Q: What does DFT-LDA give for AgLi8 (I4/mmm)?
A: The computed band gap is 0.0 eV.

In the lab, unstrained ZnSiP2 (I-42d) shows a band gap of 2.08 eV (300 K, pseudodirect, reflectance spectra).
Task: estimate the N12 result for chalcopyrite zinc silicon phosphide (I-42d) (-2.4% biaxial strain in the (110) plane, other dimensions held).
Answer: computed band gap 1.2 eV

Task: estimate the EV93 result for TaRb2SBr5 (I4mm) (on the lattice of Cs2TaSBr5).
Answer: computed band gap 2.1 eV

When unstrained MoAs2 (C2/m) is measured, the band gap is 0 eV (a metal, no gap).
Q: What does r2SCAN+rVV10 give for molybdenum diarsenide (C2/m) (+3.6% biaxial strain in the (001) plane)?
A: The computed band gap is 0.0 eV.